DFT results

Within r2SCAN+rVV10, a C atom (bonded to 2 O and C, and to N of the surface) of intact adsorbed acetic acid on HfO2(001) (monoclinic, aminated, 3.8 bridging NH2 + 3.8 bridging OH per nm²) (areal coverage of 0.95 per square nanometer) (remark: the surface is metastable, as it has a lower form; at best metastable, as a reacted form is lower; a bond of the surface opens) is found to have a d_min(C–O) of 1.38 angstrom, a largest bond length d(C–O) of 1.40 angstrom, a bond length d(C-C) of 1.52 angstrom, a r(C_ads–N_surf) of 1.49 angstrom and a perpendicular height above the outermost heavy atom of the adsorbate-free substrate of 1.1 angstrom.
Within HSE06 hybrid DFT, an Al atom (bonded to 3 O at 1.81 to 1.86 Å and 1 Hf at 2.99 Å; 1.6 Å from the defect's centre; 0.2 Å into the amorphous HfO2 from the interface) at an O vacancy (charge -1; spin moment 1 μB; 1.7 Å into the amorphous HfO2 from the interface) in a stack of amorphous HfO2 on an amorphous Al2O3 substrate (remark: one small model of the interface; includes a wider rearrangement of the stack) is found to have an IAO atomic charge of aluminum in the electronic ground state of 0.69 e.